Simulation summary

With r²SCAN+rVV10, we obtain for Lu3ZnP3S in R3m a volume of 20.6 Å³/atom.
Calculations on tetragonal Mn2ZnAs2 in P-4m2 with r²SCAN+rVV10 yield a formation energy of -0.32 eV/atom.
Calculations on tetragonal BaSO4 in I4_1/a with GGA-PBE yield a net magnetic moment of 0.00 μB/atom.
With r²SCAN, we obtain for monoclinic Cs4Sc5S10 in C2/m a density of 3.51 g/cm³, an energy above competing phases of 24 meV/atom, a cohesive energy of 4.69 eV/atom and a states at Fermi level of 0.37 per eV per atom.
Calculations on Cs2SnGeI6 in I4/m with r²SCAN+rVV10 yield a net magnetic moment of 0.00 μB/atom.
With r²SCAN, we obtain for rhombohedral NaInSe2 in R-3m an electronic permittivity by r2SCAN of 6.42.
Calculations on cubic perovskite BaNbO3 in Pm-3m with r²SCAN yield a density of 6.70 g/cm³, an energy above competing phases of -21 meV/atom and a cohesive energy of 6.51 eV/atom.
Calculations on Cs2AgCeI6 in Fm-3m with r²SCAN+U (remark: the magnetic order is undecided) yield a largest atomic moment of 1.03 μB, a magnetisation of 0.03 T and a lead of parallel spins over the best other order of 0.0 meV per magnetic atom.